[r2SCAN] Mg4Rh3Au in R-3m, No. 166, (11-20) surface: surface energy σ = 1.58 J/m²
[r2SCAN] Mg3TeO6 in R-3, (21-34) surface: surface energy σ = 1.51 J/m²
[r2SCAN] Rb2NaAu7 in Cmmm, No. 65, (010) surface: surface energy σ = 0.51 J/m²
[r²SCAN+rVV10] BaCaTe4 in P4/nbm, (212) surface: surface energy σ = 0.54 J/m²
[r2SCAN] TiCrMn in Amm2, (110) surface: surface energy σ = 2.20 J/m²
[r2SCAN] Zr5Rh in Cmcm, No. 63, (101) surface: surface energy σ = 1.63 J/m²
[r2SCAN] Nb4CoSi in P4/mcc, No. 124, (201) surface, spin-paired calculation: surface energy σ = 2.71 J/m²
[r2SCAN] Sc3RuSi3 in Pnma, No. 62, (102) surface: surface energy σ = 1.69 J/m²